Task: estimate the r²SCAN result for tetragonal Bi₂SOTe (space group #119).
Answer: energy of mixing from Bi2O2Te and Bi2S2Te in the I4/mmm structure 191.1 meV/atom